Calculated properties

GaInS2 (#160); PBE+D3(BJ); lowest ω_opt(Γ) (< 0 if imaginary) 56.88 cm⁻¹
hexagonal K3Sb; r2SCAN; lowest ω_opt(Γ) (< 0 if imaginary) 39.30 cm⁻¹
Co2RhTa (#123); r2SCAN+rVV10; lowest ω_opt(Γ) (< 0 if imaginary) 142.1 cm⁻¹
Cr3WN4 (#187); MACE-MPA-0 (machine-learned potential); lowest ω_opt(Γ) (< 0 if imaginary) 102.2 cm⁻¹
In2CuAsS2 (#119); PBEsol (remark: doubtful: differences from other cells or methods may come from unequal k-meshes, smearings or other settings); lowest ω_opt(Γ) (< 0 if imaginary) 44.38 cm⁻¹
GeSi3 (#156); LDA; lowest ω_opt(Γ) (< 0 if imaginary) 87.17 cm⁻¹
NiCo2Ge6 (#164); SevenNet-0 (machine-learned potential); lowest ω_opt(Γ) (< 0 if imaginary) 49.31 cm⁻¹
Y4PSe3 (#221); PET-MAD-S 1.6 (machine-learned potential); lowest ω_opt(Γ) (< 0 if imaginary) 50.75 cm⁻¹
Ga2InAs2Sb (#44), (001)-plane biaxial strain: +2%; PET-OMat-S (machine-learned potential); lowest ω_opt(Γ) (< 0 if imaginary) 51.89 cm⁻¹
AsSb3STe5 (#160); MACE-MPA-0+D3(BJ) (machine-learned potential); lowest ω_opt(Γ) (< 0 if imaginary) 26.13 cm⁻¹
Al2GaAsSb2 (#8); PBEsol; lowest ω_opt(Γ) (< 0 if imaginary) 59.05 cm⁻¹
Sn2Si3 (Cm), +1% biaxial strain in the (001) plane; PBEsol; lowest ω_opt(Γ) (< 0 if imaginary) 59.98 cm⁻¹
Ge2SiN4 (#9), uniaxial [010] strain of -1%; PBEsol; lowest ω_opt(Γ) (< 0 if imaginary) 161.8 cm⁻¹; average electronic part of the relative permittivity 5.389; orientationally averaged refractive index in the long-wavelength limit 2.321
RbN2 (#139), (100)-plane biaxial strain: +0.75%; r2SCAN; lowest ω_opt(Γ) (< 0 if imaginary) 171.8 cm⁻¹
MoP (#109), with the lattice vectors of TaP; PBEsol; lowest ω_opt(Γ) (< 0 if imaginary) 137.1 cm⁻¹
GaIn2Sb3 (#156); MACE-MPA-0 (machine-learned potential); lowest ω_opt(Γ) (< 0 if imaginary) 33.88 cm⁻¹